formula, system, method, remark, ΔH(298 K) relative to separated reactants [kJ/mol]
reactant complex of the gas-phase reaction Si(CH3)3(NHSi(CH3)3) + Si(NH2)4 → Si(CH3)3(NHSi(NH2)3) + Si(CH3)3(NH2), singlet; second reactant: a molecular model of an amino group; surface modeled: silicon nitride, PBE0-D3(BJ)//ωB97X-D3(BJ), not checked against measurements, -30.8
reactant complex of the gas-phase reaction Al(CH3CH(CH3)O)(CH3)2 + Si(OCH3)(OSiH3)3 → Al(CH3CH(CH3)O)(CH3O)(CH3) + Si(CH3)(OSiH3)3, singlet; second reactant: a molecular model of a methoxy group; surface modeled: silica, ωB97M-V//ωB97X-D3(BJ), not checked against measurements, -104.3
product complex of the gas-phase protolysis Pt(acac)2 + HCl → Pt(acac)Cl + Hacac, "singlet; Hacac: acetylacetone (enol), acac: acetylacetonate", r²SCAN-D4//ωB97X-D3(BJ), not checked against measurements, -53.9
the reactant complex of the gas-phase abstraction RuCl2(CO)3 + H → RuCl(CO)3 + HCl, doublet, PBE0-D3(BJ)//ωB97X-D3(BJ), not checked against measurements, -119.9
entrance-channel complex of the gas-phase AlCl3 + Al(CH3)3 → Al(CH3)Cl2 + Al(CH3)2Cl exchange reaction, multiplicity: singlet, PBE0-D3(BJ)//ωB97X-D3(BJ), not checked against measurements, -57.6
complex of SnCl3I with AlClI2 formed when SnCl4 and AlI3 exchange ligands in the gas phase, multiplicity: singlet, ωB97M-V//ωB97X-D3(BJ), not checked against measurements, -75.4
the product complex of the gas-phase silylation Pt(CH2CHCH2)2 + Si2H6 → Pt(CH2CHCH2)(SiH3) + SiH3CH2CHCH2, singlet, PBE0-D3(BJ)//ωB97X-D3(BJ), not checked against measurements, -111.7
an intermediate of the gas-phase oxidative addition Pt(CH3)2 + Si2H6 → Pt(SiH3)2(CH3)2, "singlet, with both the old and the new bonds", PW6B95-D3(BJ)//ωB97X-D3(BJ), not checked against measurements, -136.8
complex of Nb(C2H5)Cl4 with Zn(C2H5)Cl formed when NbCl5 and Zn(C2H5)2 exchange ligands in the gas phase, multiplicity: singlet, PW6B95-D3(BJ)//ωB97X-D3(BJ), not checked against measurements, -119.9
precursor complex for gas-phase conversion of HfI4 and SiH(NH2)3 into HfHI3 and SiI(NH2)3, singlet; second reactant: a molecular model of a hydride on nitride; surface modeled: silicon nitride, PBE0-D3(BJ)//ωB97X-D3(BJ), not checked against measurements, -94.5
reactant complex of the gas-phase abstraction MoH2Cp2 + Cl → MoHCp2 + HCl, doublet state, PBE0-D3(BJ)//ωB97X-D3(BJ), not checked against measurements, -157.3
the reactant complex of the gas-phase protolysis ZrF4 + HCOOH → Zr(HCOO)F3 + HF, singlet, ωB97M-V//ωB97X-D3(BJ), not checked against measurements, -91.2
the reactant complex of the gas-phase insertion RhCl(PF3)2 + SiF2 → Rh(SiClF2)(PF3)2, singlet, ωB97M-V//ωB97X-D3(BJ), not checked against measurements, -151.3
reactant complex of the gas-phase abstraction Al(CH3CH(CH3)O)(CH3)2 + CH3 → Al(CH3C(CH3)O)(CH3)2 + CH4, doublet state, PBE0-D3(BJ)//ωB97X-D3(BJ), not checked against measurements, -27.4
the reactant complex of the gas-phase abstraction Ru(CH3)Cp(CO)2 + OH → Ru(CH2)Cp(CO)2 + H2O, doublet, ωB97M-V//ωB97X-D3(BJ), not checked against measurements, -11.9
complex of AlClF2 with TiCl3F formed when AlF3 and TiCl4 exchange ligands in the gas phase, multiplicity: singlet, ωB97M-V//ωB97X-D3(BJ), not checked against measurements, -110.4